Computed values

(101) face of alpha-cristobalite SiO2 carrying 4.9 hydroxyls per square nanometre as single silanols, Hf atom (in Cl3H2Hf2O3; bonded to 2 O and 3 Cl) of the adsorbed product of the step Hf-O-H* + HfCl4 → Hf-O-HfCl3* + HCl (earlier: HfCl4 binds at O-H and loses Cl as HCl, then H2O replaces the grafted group's Cl with OH, releasing HCl (three times)), at a coverage of 0.61/nm² by r2SCAN on r2SCAN+rVV10 geometries (remark: the product may have lower forms) -> Bader charge of Hf (ground state) 2.44 e, Bader charge of Hf (with the core hole, counting its charge) 2.50 e, adsorbate's gain of Bader electrons with the core hole (which overstates the charge transfer) 0.11